First-principles data

a-SiO$_{2}$ (4.1 OH/nm²), reaction O-H* + Ru(chd)(CO)3 → O-Ru(CO)3(chd·H)* (Ru(chd)(CO)3 = tricarbonyl(1,3-cyclohexadiene)ruthenium) at a full inhibitor layer of (dimethylamino)trimethylsilane (bound by SiMe3(NMe2) + H* → SiC3H9* + C2H7N; 2.8 per nm²), 1.45 nm² cell, gas at 10 Pa | transition-state theory on ωB97M-V//r2SCAN+rVV10 (remark: not checked against measurements; from a constrained structure, not a true saddle; one patch of a glass that a learned potential made; the slab has a lower form; with estimated vibrations) | log10 of the forward rate constant from the adsorbed state (s⁻¹) at 250 °C -32.5
amorphous Si3N4 with 4.3 NH2 and 4.3 NH per nm², reaction N-H* + HfCp(NMe2)3 → N-Hf(C5H5)(NMe2)2* + HNMe2 (HfCp(NMe2)3 = (cyclopentadienyl)tris(dimethylamido)hafnium) at a full inhibitor layer of benzenethiol (bound by PhSH + NH2* → C6H5S* + NH3; 3.4 per nm²), 1.16 nm² cell, gas at 10 Pa | transition-state theory on rev-vdW-DF2//r2SCAN+rVV10 (remark: not checked against measurements; from a constrained structure, not a true saddle; its edge-sharing tetrahedra may be unusually reactive; one patch of a glass that a learned potential made; the slab has a lower form; with estimated vibrations) | log10 of the forward rate constant from the adsorbed state (s⁻¹) at 250 °C -58.5